Computed values

Formula; Symmetry; Functional; Remark; Magnetic moment [μ_B/atom]
K2FeH5; Cm; r²SCAN; -; 0.00
ferroelectric LiNbO3; R3c; HSE06; -; 0.00
GdHBr; R-3m, no. 166; r2SCAN+rVV10; -; 0.00
Lu3AgSiS7; P6_3, no. 173; r2SCANh; -; 0.00
CaLaFeH5; Imm2, no. 44; r²SCAN; -; 0.00
LiB3O5; P1, no. 1; r2SCAN0; -; 0.00
In2AlBr6; P-4, no. 81; r2SCAN+rVV10; -; 0.00
CsTmZnTe3; Cmcm, no. 63; PBE; 4f moments left out; 0.00
As2S3; R3c; vdW-DF-cx; -; 0.00
Co6BeP4; P-6m2, no. 187; r²SCAN; -; 0.23
Tl2Cu2MgO4; I4/mmm, no. 139; r2SCAN+rVV10; -; 0.00
Tl2Pt3Se2S2; P2/m; r2SCAN+rVV10; -; 0.00
RhVO4; Cmmm; r²SCAN; -; 0.03
Al3BC; Pnma, no. 62; r²SCAN; -; 0.00
NaPt4Si3; P4/mmm, no. 123; r²SCAN; -; 0.00
Y3Mn2Co13; Cmmm, no. 65; r²SCAN; -; 1.53